First-principles data

We ran r2SCAN on Nb$_{3}$YS$_{6}$ (space group #193) (at 300 K) and found that its frequency ω at which the normalized cumulative κ$_{L}$ reaches 50% is 75 1/cm and its frequency ω at which the normalized cumulative κ$_{L}$ reaches 90% is 157 1/cm. We ran r2SCAN+U on BaMnP$_{2}$O$_{8}$ (space group #147) (at 600 K) and found that its frequency ω at which the normalized cumulative κ$_{L}$ reaches 50% is 83 1/cm and its frequency ω at which the normalized cumulative κ$_{L}$ reaches 90% is 427 1/cm.